- MgZn4InAlO8 in P21/c: r2SCAN net magnetic moment μ 0.00 Bohr magnetons per atom
- monoclinic Ga2Si2O7 in P21/c: HSE06 net magnetic moment μ 0.00 Bohr magnetons per atom